Within r²SCAN ΔSCF on r²SCAN+rVV10 geometries, a C atom (bonded to 2 H and O, and to O of the surface) of intact adsorbed HCHO on clean (0001) face of Al$_{2}$O$_{3}$ in the alpha phase (coverage 0.73 per nm²) is found to have a C 1s binding energy (referenced to the vacuum level of the adsorbate-free surface, calibrated to one measured line) of 292.31 eV.
An O atom (neighbours Zn at 1.87 Å (which has 3 O), Zn at 1.94 Å (4 O), Zn at 2.03 Å (4 O), Zn at 2.14 Å (4 O); 2.28 Å from the defect) at an O vacancy (charge +2; the missing O was bonded to 1 In and 2 Zn; nearest metals Zn at 2.1 Å, Zn at 2.1 Å, In at 2.5 Å, In at 3.4 Å and Zn at 3.5 Å) in amorphous ternary oxide containing indium and zinc in a mole ratio of 1 to 1 was studied in DFT-r2SCAN (remark: not checked against measurements; a learned potential made the glass; without the cell's charged background, about 0.2 eV higher per unit of positive charge; with the core hole its sign may differ), where its ΔE$_{B}$(O 1s, initial state) with respect to the pristine-film O average equals 0.48 eV and its O 1s binding energy shift without final-state effects, relative to the same atom in the absence of the defect equals 0.85 eV.
Within ωB97X-D3(BJ), gaseous Ta(CH3O)(CH3)2Cl2 is found to have a molecular dipole moment of 4.80 D.
An O atom (bonded to 2 Ga at 1.88 to 1.89 Å and 1 Zn at 1.94 Å; 3.2 Å from the defect's centre; 1.1 Å into the amorphous InGaZnO4 from the interface) at an O vacancy with added S (charge 0; 0.3 Å into the amorphous Al2O3 from the interface) in a stack of amorphous Al2O3 on amorphous InGaZnO4 was studied in r²SCAN ΔSCF on HSE06 geometries (remark: atoms' shifts narrowly missed their lab check; one small model of the interface; includes a wider rearrangement of the stack), where its ΔE$_{B}$(O 1s) referenced to the average line position inside the a-InGaZnO$_{4}$ layer without the defect equals -0.62 eV.
The reaction P=O + H2 → P(H)-OH of one molecule with one P=O bond in phosphosilicate glass (P/Si molar ratio 0.125, simulated as Si$_{32}$P$_{4}$O$_{74}$) (at one 1.46 Å bond picked for a low transition state, with the attacked P bonded to 4 O, and the double bond's O to 1 P) was studied in r²SCAN+rVV10 (remark: the glass is a bond-switching model; other bonds change too; the highest of 2 saddles; rough, as the saddle's unstable mode wasn't resolved), where its ZPE correction to the barrier measured from the separated reactants (free gas and empty glass) equals 0.27 eV.
decomposition of AlH(N(CH$_{3}$)$_{2}$)* into Al(N(CH$_{3}$)$_{2}$)* and H* on the Al termination of NiAl(100) was studied in rev-vdW-DF2 (remark: this method puts whole depositions too far uphill), where its ΔE of reaction with adsorbates at infinite separation equals -0.10 eV.
Within DFT-r2SCAN, the zirconium-hydrogen pair (Zr$_{\mathrm{Si}}$–H$_{\mathrm{i}}$) in α-quartz O$_{2}$Si (net spin 0 μB at charge +1 and 1 μB at charge 0) (remark: one charge is never the lowest (negative U); such values missed their lab check) is found to have an emission bandwidth at 0 K for hole capture by a center of charge 0 of 0.63 eV.
Within DFT-r2SCAN, Hf-substituted wurtzite Al$_{0.75}$Sc$_{0.25}$N (cation-site fraction 6.25%) with compensating cation vacancies (cation-site fraction 2.08%) ((0001) film at +1% biaxial strain, one quasi-random Al32Sc12Hf3N48 cell, uniform polarization reversal through the layered hexagonal structure) (remark: the same calculation in r2SCAN+rVV10 missed its lab check; real films switch at far lower fields) is found to have an ideal coercive field from the steepest point of the switching energy profile, forward of 17.2 MV/cm and an intrinsic switching field from the maximum slope of the energy path, backward of 16.6 MV/cm.